{"compound": "tetragonal GaAl3P2Sb2", "space_group": "P-4m2", "method": "HSE06@PBE", "theoretical widest gap in the density of states around EF [eV]": 1.440, "theoretical occupied-unoccupied gap [eV]": 1.440}
{"compound": "monoclinic HfWO4", "space_group": "P2_1", "method": "mBJ", "theoretical widest gap in the density of states around EF [eV]": 3.248, "theoretical occupied-unoccupied gap [eV]": 0.049}
{"compound": "monoclinic SnSi2O6", "space_group": "C2", "system": "antimony-for-tin substitution (Sb_Sn), sublattice concentration 1/4", "method": "HSE06@PBE", "theoretical widest gap in the density of states around EF [eV]": 2.322, "theoretical occupied-unoccupied gap [eV]": 1.741, "net spin magnetization integrated over the cell [Bohr magnetons]": 1, "highest spin magnetic moment among all atomic sites [Bohr magnetons]": 0.200}
{"compound": "tetragonal Mg3As2", "space_group": "P4_2/nmc", "system": "neutral missing arsenic atom (v_As) (site 1 of 3), simulation box of 40 atoms", "method": "rSCAN", "theoretical widest gap in the density of states around EF [eV]": 0.410, "theoretical occupied-unoccupied gap [eV]": 0.061, "measured": "undoped Mg3As2 (cubic, Ia-3): band gap = 2.6 eV"}
{"compound": "rutile GeO2", "space_group": "P42/mnm", "system": "Ag substituting for Ge, 25% Ag", "method": "r2SCAN+D3(BJ)", "theoretical widest gap in the density of states around EF [eV]": 0.698, "theoretical occupied-unoccupied gap [eV]": 0.000, "measured": "undoped GeO2 (rutile, P42/mnm): band gap = 4.68 eV"}
{"compound": "W4S5Se3", "space_group": "P1", "system": "neutral Se-on-S antisite (site 5 of 5), 24-atom cell", "method": "PBE+D3(BJ)", "theoretical widest gap in the density of states around EF [eV]": 0.835, "theoretical occupied-unoccupied gap [eV]": 0.835}
{"compound": "monoclinic Y2TaNbO8", "space_group": "C2", "system": "nitrogen-for-oxygen substitution (N_O) (site 2 of 4), 12.5% N substitution", "method": "HSE06@PBE", "theoretical widest gap in the density of states around EF [eV]": 2.799, "theoretical occupied-unoccupied gap [eV]": 1.682, "net spin magnetization integrated over the cell [Bohr magnetons]": 1, "highest spin magnetic moment among all atomic sites [Bohr magnetons]": 0.246}
{"compound": "ScAlO3 perovskite", "space_group": "Pnma", "method": "mBJ", "theoretical widest gap in the density of states around EF [eV]": 5.708, "theoretical occupied-unoccupied gap [eV]": 5.708}
{"compound": "BiSbSeTe2", "system": "cadmium-for-bismuth substitution (Cd_Bi) in a sheet, sublattice concentration 1/4", "method": "HSEsol", "theoretical widest gap in the density of states around EF [eV]": 0.999, "theoretical occupied-unoccupied gap [eV]": 0.000}
{"compound": "orthorhombic Pb4SSeTe2", "space_group": "Pmm2", "system": "neutral sulfur on the tellurium site (S_Te) (site 1 of 2), simulation box of 32 atoms", "method": "HSE06@PBE", "theoretical widest gap in the density of states around EF [eV]": 0.714, "theoretical occupied-unoccupied gap [eV]": 0.714}
{"compound": "cubic Ge5SiN8", "space_group": "F-43m", "system": "neutral oxygen in an interstitial position (O_i), simulation box of 28 atoms", "method": "HSE06@PBE", "theoretical widest gap in the density of states around EF [eV]": 2.199, "theoretical occupied-unoccupied gap [eV]": 2.199}
{"compound": "rhombohedral CdZnSi2O6", "space_group": "R3", "method": "HSE06@PBE", "theoretical widest gap in the density of states around EF [eV]": 4.807, "theoretical occupied-unoccupied gap [eV]": 4.807}